Crystal  Case  Method  Remark  C_Q(¹¹⁵In) [MHz]
InGaZnO4 in the amorphous state  In atom (bonded to 5 O at 2.06 to 2.21 Å), non-defective cell, melt-quench realization 4  LAK on r2SCAN geometries  such values missed their lab check, which had only other elements; a learned potential made the glass  -124